Computed values

SbTe (#164), palladium atom occupying an antimony lattice site (Pd_Sb) (site 2 of 3), 1 in 24 | vdW-DF-cx (remark: doubtful: the moment doesn't fit the electron count, so bands are partly filled on this k-mesh) | computed gap between filled and empty levels 0.000 eV
ordered K₀.₅Na₀.₅AlSi (#99), neutral vacancy on the aluminum sublattice (V_Al), 48-atom cell | r2SCAN (remark: doubtful: the moment doesn't fit the electron count, so bands are partly filled on this k-mesh) | computed gap between filled and empty levels 0.000 eV
ordered Ta₀.₁₂₅Nb₀.₈₇₅P (#38), neutral vacancy on the niobium sublattice (V_Nb) (site 3 of 5), 32-atom cell | PBEsol | computed gap between filled and empty levels 0.000 eV
In3Ga3PAs5 (Cm), Ge substituting for Ga (site 2 of 3), 16.7% Ge | LDA | computed gap between filled and empty levels 0.000 eV
Ag2ZnSnS4 (I-42m) | PBEsol | computed gap between filled and empty levels 0.145 eV | computed widest gap near the Fermi level 0.310 eV
ordered Cd₀.₁₂₅Hg₀.₃₇₅Zn₀.₅S (#156), neutral vacancy on the zinc sublattice (V_Zn) (site 4 of 4), 48-atom cell | r²SCAN0 | computed gap between filled and empty levels 0.000 eV
Bi₂Pt₂HfMg (#43) | HISS | computed gap between filled and empty levels 0.176 eV